Computed values

According to PBE, a neutral Cu vacancy in TiCuAl4 [I-4m2] (24-atom cell, from the pure elements) has a defect formation energy of 1.03 eV. According to MACE-MPA-0 (machine-learned potential), Ag1 Cu1 I2 [P-4m2, tetragonal] has an average volume per atom of 32.1 Å³/atom. According to PBE, Ag1 Li2 [R3m, rhombohedral] has a ΔH_f of -0.11 eV/atom. According to r2SCAN, Br1 Mo1 P1 [R3m, rhombohedral] (remark: doubtful: it includes the strain energy of another functional's geometry) has a ΔH_f of -0.29 eV/atom. According to rev-vdW-DF2, I substituting for Se (next to 3 Pt) in TaPtSe4 [P-3m1] (1 in 16) has a substitution energy of 0.65 eV. According to PBE, Ru2 Ta1 Ti1 [P4/mmm, tetragonal] has a density of states N(E) averaged over approximately E_F ± 0.2 eV of 0.760 states/eV per atom and an average band velocity magnitude at E_F of 3.183 10⁵ m/s. According to LDA, an ultrathin sheet of Pd1 Pt1 S4 [P2/m, monoclinic] (1 layer) has an electron affinity of 5.10 eV. At the PBE+D3(BJ) level, fcc gold shows a density of states N(E) averaged over approximately E_F ± 0.2 eV of 0.294 states/eV per atom and an average band velocity magnitude at E_F of 13.23 10⁵ m/s. According to r2SCAN, ordered Cd0.5Hg0.5Te (110) [Pmc2_1, orthorhombic] (4.0 Å film) has a mean nearest-neighbour distance of 2.772 Å, a slab thickness between the outermost nuclei of 2.110 Å and a minimum distance between any two atoms of 2.770 Å. At the vdW-DF-cx level, In2 Na10 S1 Se7 [Pm, monoclinic] shows a ΔH_f of -1.08 eV/atom. According to r2SCAN+rVV10, a manganese dopant on a ruthenium site in Ge1 Ru1 S1 [Pmn2_1, orthorhombic] (12.5% Mn) has a total magnetization of the cell of 3 Bohr magnetons and a highest spin moment of any atom of 3.124 Bohr magnetons. Experimentally, Bi2O2Se (I4/mmm) has an ionisation energy of 5.1 eV (n-type, valence band level). According to PBE0, bismuth oxyselenide (100) [I4/mmm, tetragonal] (7.7 Å film) has an E_vac − E_VBM of 5.61 eV. At the SevenNet-0 (machine-learned potential) level, Sn3Si5 [Pm] shows a modulus of rigidity (Hill average) of 17.33 GPa, a Hill Young's modulus E_H of 47.16 GPa, a VRH Poisson's ratio of 0.361 and an empirical-model Hv of 2.616 GPa. According to PBEsol, Co6 Ge1 Mg1 Si5 [P-6m2, hexagonal] has an average volume per atom of 11.8 Å³/atom. According to PBE+D3, As1 Ga3 N2 [I-4m2, tetragonal] has a density of states N(E) averaged over approximately E_F ± 0.2 eV of 0.098 states/eV per atom. According to vdW-DF-C09, a neutral As vacancy (next to 1 Ga and 3 In) in CuPt-ordered InGaAs2 [R3m] (28-atom cell, from the pure elements) (remark: doubtful: it includes the strain energy of another functional's geometry) has a defect formation energy of 1.87 eV.